Cd2Sb3Br in C2/c by r²SCAN+rVV10 => magnetic moment 0.0 μB per atom